Calculated properties

crystal & space group & system & theory & remark & result \\
\hline
Be-doped wurtzite AlN with 6.25% cation substitution and compensating N vacancies on 2.08% of N sites & - & zero stress, one Al₄₅Be₃N₄₇ special quasirandom structure (SQS) & LDA & the same calculation in r2SCAN+rVV10 missed its lab check & electromechanical coupling coefficient k_t² 8.7 % \\
monoclinic HfO2 & P21/c & interstitial Fe, charge +2, spin 2, about Ci symmetry, nucleus: Hf with 7 O at 2.04 to 2.24 Å and 1 Fe at 2.54 Å, 2.54 Å from the atom with the most spin, mean of 2 alike & r²SCAN on HSE06 geometries & hardly checked against measurements for such a metal; the isotropic part lacks core polarization & isotropic hyperfine coupling constant of ¹⁷⁷Hf -4.30 MHz; ¹⁷⁷Hf dipolar HFC A_dip (A∥ = A_iso + 2A_dip) -0.28 MHz \\
reaction MoH(cyclo[CCHCHCHCH])(CO)3* → MoH(CO)3* + cyclo[CCHCHCHCH]* on Mo(110) & - & - & harmonic transition-state theory on RPBE//rev-vdW-DF2 & the barrier may be far too high, as the path may not begin at the reactant's lowest pose & log10 of the forward rate constant in s⁻¹ at 200 °C 6.7; log10 of the forward rate constant in s⁻¹ at 300 °C 7.8; log10 of the forward rate constant in s⁻¹ at 400 °C 8.6; log10 of the reverse reaction rate per site in s⁻¹ at unit coverages and 300 °C 5.0 \\
dissociative electron ionisation of an isolated GeHBr molecule into GeBr⁺, atomic hydrogen and 2 outgoing electrons & - & - & CCSD(T)//ωB97X-D3(BJ) & not checked against measurements & thermodynamic threshold energy at 0 K 10.08 eV \\
pristine NiSi(010) in the Pnma setting with b as the smallest lattice parameter & - & surface Si atom (bonded to 6 Ni and Si; 1.7 Å below the surface's top heavy atom; one of 8 alike) & r²SCAN ΔSCF on r²SCAN+rVV10 geometries & its lab check passed, but had no case like this; the thin slab distorts; the surface is metastable, as it has a lower form & EB(Si 2p3/2) (EF = 0, calibrated to one experimental line) 99.35 eV; Si 2p3/2 relative binding energy (substrate line set to zero) -0.21 eV; initial-state Si 2p3/2 chemical shift referenced to the substrate signal -0.29 eV; Si 2p3/2 XPS shift due to final-state effects, measured from the substrate's own peak 0.08 eV \\
bare, unpassivated (100) MgO & - & surface Mg atom (bonded to 5 O, and to S of the adsorbate; 0.1 Å above the adsorbate-free surface's top heavy atom) beside reacted H2S (split into SH (on Mg) and H (on O)), adsorbed at an areal density of 0.71/nm² & PBEsol ΔSCF on r²SCAN+rVV10 geometries & its lab check passed, but had no case like this; other products may be lower & Mg 2p3/2 relative binding energy (substrate line set to zero) 0.54 eV \\
amorphous Ga-Zn oxide (Ga:Zn = 1:5) & - & Zn atom (bonded to 4 O; 3.56 Å from the defect) at an O vacancy holding one H (charge +1; as H on metal; the missing O was bonded to 4 Zn; nearest metals Zn at 1.7 Å, Zn at 2.1 Å, Zn at 2.7 Å, Zn at 2.7 Å and Ga at 3.2 Å) & LAK on r²SCAN geometries & such values missed their lab check; a learned potential made the glass & ⁶⁷Zn quadrupole coupling constant (C_Q) 18.5 MHz \\
perovskite SrTiO3 with 6 Ca for Sr in 8 formula units & - & one quasi-random cell, stress-free, space group P42mc, pseudocubic axes a ≤ b ≤ c & r²SCAN+rVV10 & not checked against measurements; the perovskite cell's tilts and polarity may come from its cation order; omits the quantum motion that keeps real SrTiO3 non-polar; includes local shifts around the defects & average polar displacement of Ti along a 0.000 Å; polar displacement parallel to b averaged over titanium sites 0.000 Å; c component of the average Ti polar displacement 0.131 Å \\
diamond cubic Si & Fd-3m & Ni on Si's site, charge +1, spin 1/2, about C3v symmetry, nucleus: Ni with 4 Si at 2.28 to 2.29 Å, part of the defect and with the most spin & HSE06 & transition-metal guests' couplings missed their lab check; sensitive to the k-mesh; rough, as it's sensitive to the k-mesh; the orbital term is left out, and may be large & axial nickel-61 hyperfine coupling constant b (convention A∥ = a + 2b) -28.7 MHz \\
AlB2-type NbB₂ & - & - & r²SCAN+SOC + Boltzmann transport & the same calculation in r2SCAN missed its lab check & electron-phonon resistivity at 295 K along [100] 9.91 μΩ cm; electrical resistivity due to phonon scattering at 295 K, current along c 9.76 μΩ cm; ρph,avg at 295 K (average over directions) 9.86 μΩ cm \\
amorphous InZnO_x (In/Zn = 1/3) & - & O atom (bonded to 4 In at 2.18 to 2.25 Å), defect-free, melt-quenched sample 3 & HSE06 on r²SCAN geometries & such values missed their lab check; a learned potential made the glass & NQCC C_Q for ¹⁷O -2.25 MHz \\
amorphous indium gallium zinc oxide with an atomic ratio of In:Ga:Zn = 4:2:3 & - & O atom (bonded to 2 In and 1 Ga; 3.87 Å from the defect) at an O vacancy holding one H (charge +1; as H on metal; the missing O was bonded to 1 In, 1 Ga and 2 Zn; nearest metals Ga at 1.7 Å, Zn at 2.1 Å, In at 2.5 Å, Zn at 2.8 Å and Zn at 3.5 Å) & LAK on r²SCAN geometries & such values missed their lab check; a learned potential made the glass & NQCC C_Q for ¹⁷O -3.98 MHz \\
NH₂/NH-terminated amorphous Si₃N₄ (4.3 NH₂/nm², 4.3 NH/nm²) & - & reaction N-H* + SiMe(NMe2)3 → N-SiMe(NMe2)2* + HNMe2 (SiMe(NMe2)3 = tris(dimethylamino)(methyl)silane), 1.16 nm² surface unit cell, gas-phase pressure of 10 Pa & transition-state theory on ωB97M-V//r²SCAN+rVV10 & not checked against measurements; its edge-sharing tetrahedra may be unusually reactive; one patch of a glass that a learned potential made; the slab has a lower form & Arrhenius activation energy of the gaseous product's desorption step, 250 °C 0.40 eV; log10 of the desorption rate constant of the gaseous product in s⁻¹ at 250 °C 12.3 \\
6-layer stack of InSe in AbbA BccB CaaC AbbA BccB CaaC stacking & - & stacking written from the bottom layer up, anion sites capitalized & optB86b-vdW & not checked against measurements & lattice constant set equal to that of the freestanding monolayer 4.022 Å; interlayer E_bind (per interface) 18.84 meV/Å²; dipole potential step (upper vacuum relative to lower vacuum) -31.3 mV; P_2D (out of plane, positive upward) -0.277 pC/m \\
amorphous form of InGaZnO₄ & - & O atom (bonded to 2 Ga and 1 Zn; 3.67 Å from the defect) at interstitial H (charge -1; as H on metal; nearest metals Zn at 1.7 Å, Ga at 1.8 Å, Zn at 2.7 Å, Ga at 2.9 Å and Zn at 3.0 Å) & r²SCAN & such values missed their lab check; a learned potential made the glass; usually not the lowest form at this charge & NQCC C_Q for ¹⁷O 5.38 MHz; EFG asymmetry parameter η 0.43 \\
defective monoclinic ZrO₂ (P21/c) containing non-charge-compensated O vacancies, 1.56% of O sites & - & Zr₃₂O₆₃ supercell, cell shape and volume relaxed to zero stress & LDA & not checked against measurements & calculated VBM–CBM gap (counting any defect levels) 1.11 eV \\